crystal & case & theory & Si-C distance (bond to the leaving group) [Å] & Si-F distance (new bond) [Å] & angle between the new bond and the bond to the leaving group [degrees] \\
\hline
intermediate in the aqueous cleavage of the Si-C bond of Si(OH)3-CH2Si(OH)3 (a cluster model of SiC or SiCO) by HF & 3 further explicit waters, etchant at 1 mol/L, associative path; at this point: adduct & B3LYP-D4/C-PCM & 1.894 & 1.790 & 92 \\